First-principles data

Calculations on As1 Mn1 Na1 (#129) (+2.4% biaxial strain in the (110) plane) with DFT-HSE06 yield a theoretical energy band gap of 1.54 eV.
Calculations on Ge1 O4 Si1 (#4) with HSE06@PBE yield a theoretical E_g^dir of 6.091 eV.
With DFT-PBE, we obtain for Bi2 Sn1 Te4 (#119) (+0.5% uniaxial strain along [001]) a theoretical energy band gap of 0.00 eV.
Calculations on a 2D form of corrosive sublimate with DFT-PBE (remark: without LO-TO splitting) yield an ω_max(Γ) of 207 1/cm.
Calculations on ellisite (Tl3AsS3) (R3m) (at 2 GPa) with DFT-r2SCAN yield an a-axis length of 9.466 Å, a c-axis length of 6.925 Å, a theoretical density of 7.270 g cm⁻³, an avg. NN distance r_NN of 2.582 Å, a minimum distance from S to its nearest neighbors of 2.250 Å and a maximum distance from S to its first-shell neighbors of 2.250 Å. In the lab, Tl3AsS3 (ellisite, R3m) at ambient pressure shows a = 9.571, c = 6.989 Å (hexagonal axes, X-ray diffraction) and a density of 7.1 g/cm³ (synthetic).
With vdW-DF-C09, we obtain for Hf1 N4 Sr2 Zr1 (#12) (+3% uniaxial strain along [100]) a V/N of 14.5 Å3/atom.
With PET-MAD-S 1.6 (machine-learned potential), we obtain for Cu1 K1 N2 Ti1 (#115) a formation energy from the elements of -0.70 eV atom⁻¹.
Calculations on Al3 N3 O4 Ta2 (#119) with DFT-PBE yield a density of states N(E) averaged over approximately E_F ± 0.4 eV of 0.111 states/eV per atom.
With DFT-PBEsol, we obtain for Ag1 Al1 Pt1 Rh1 (#47) a density of states N(E) averaged over approximately E_F ± 0.2 eV of 0.777 states/eV per atom and a ⟨v_F⟩ of 3.497 10⁵ m/s.
With DFT (LDA), we obtain for Mo1 Nb1 S8 W2 (#187) (remark: doubtful) a density of states N(E) averaged over approximately E_F ± 0.4 eV of 0.186 states/eV per atom.
Calculations on Mg2PtPb (P63/mmc) with DFT-PBEsol yield a density of states N(E) averaged over approximately E_F ± 0.2 eV of 0.197 states/eV per atom.
With PBE+D3+U, we obtain for TmCd (Pm-3m) a net spin moment of 0.71 μ_B/atom.
With r2SCAN+rVV10, we obtain for Ti3Mo3Co7 (R3m) (+0.75% biaxial strain in the (11-20) plane) a density of states N(E) averaged over approximately E_F ± 0.4 eV of 1.284 states/eV per atom, an elastic strain energy of 1.982 meV atom⁻¹ and a direction-averaged in-plane stress σ_ip (positive for tension) of 3.313 GPa.
Calculations on Ag4 Cl1 I3 (#221) with DFT-PBE yield an elastic stiffness constant C44 of 8.92 GPa, a Hill-averaged Poisson ratio of 0.373, a speed of sound (longitudinal, polycrystalline) of 2.804 km/s, a transverse sound velocity v_t of the polycrystalline aggregate of 1.263 km/s and a Debye characteristic temperature from elastic data of 140.2 K.
Calculations on trigonal elemental selenium (+1% biaxial strain in the (0001) plane) with MACE-MPA-0+D3(BJ) (machine-learned potential) yield an elastic strain energy of 0.433 meV atom⁻¹ and a direction-averaged in-plane stress σ_ip (positive for tension) of 0.239 GPa.
Calculations on Al1 Ga3 P4 (#8) with PET-OMAD-S (machine-learned potential) yield a formation energy from the elements of -0.44 eV atom⁻¹.
Calculations on a 2D form of antimony monophosphide (+1.5% biaxial strain in its plane) with DFT-PBE (remark: doubtful) yield an IP of 4.45 eV.
With PBE+D3(BJ), we obtain for Re1 S2 Te2 Zr1 (#187) a density of states N(E) averaged over approximately E_F ± 0.2 eV of 0.797 states/eV per atom, a spin polarization near E_F of 10.92 % and a largest on-site spin moment of 0.308 Bohr magnetons.
With DFT-PBEsol, we obtain for Al4 Ga1 P5 (#8) a V/N of 20.4 Å3/atom.
Calculations on B4Ge (R-3m) with DFT-PBEsol yield a density of states N(E) averaged over approximately E_F ± 0.4 eV of 0.088 states/eV per atom.
With PBE+D3(BJ), we obtain for HfVPtSe6 (P3m1) a density of states N(E) averaged over approximately E_F ± 0.2 eV of 0.327 states/eV per atom, a spin polarization near E_F of 65.13 % and a largest on-site spin moment of 1.397 Bohr magnetons.
Calculations on Al2 As1 B1 Sb2 (#8) with MACE-MPA-0 (machine-learned potential) (remark: without LO-TO splitting) yield an ω_max(Γ) of 441 1/cm.
Calculations on CrMoC2 (P4/mmm) with DFT-PBEsol yield a density of states N(E) averaged over approximately E_F ± 0.2 eV of 0.595 states/eV per atom, a ⟨v_F⟩ of 3.417 10⁵ m/s, a spin polarization near E_F of 22.37 % and a largest on-site spin moment of 1.791 Bohr magnetons.
Calculations on Fe3 Mn1 Pd2 Pt2 (#47) with DFT-PBEsol yield a V/N of 13.5 Å3/atom.
Calculations on Hf1 Mo3 N4 (#164) with SevenNet-0 (machine-learned potential) yield a B_0 of 355 GPa.
Calculations on B2 Hf1 Nb1 (#31) with PET-OMAD-S (machine-learned potential) yield a formation energy from the elements of -0.83 eV atom⁻¹.
With GFN1-xTB (tight binding), we obtain for Al3 As1 In2 P4 (#160) a B_0 of 67 GPa.
With DFT-PBE, we obtain for W (Im-3m) an elastic stiffness constant C44 of 145.9 GPa. Measurements on W (Im-3m) find a C44 of 160.7 GPa (single crystal, 298 K).
Calculations on As3 Ga1 In3 P1 (#38) with DFT-PBEsol yield a theoretical density of 5.332 g cm⁻³, an avg. NN distance r_NN of 2.505 Å, an a-axis length of 4.188 Å, a b of 8.393 Å, a c-axis length of 11.87 Å and an avg. NN distance at the P site (4 neighbors) of 2.536 Å.
With rev-vdW-DF2, we obtain for SnGeSSe (Pmc21) (+1% uniaxial strain along [001]) a V/N of 24.1 Å3/atom.
Calculations on Al2 La1 Lu1 O6 (#121) with PBE0@PBE yield a theoretical energy band gap of 6.35 eV.
Calculations on a 2D form of Ge1 S6 Ta1 V1 (+1.5% uniaxial strain in its plane, at right angles to a shortest lattice vector) with DFT-PBE yield a theoretical E_g^dir of 0.333 eV.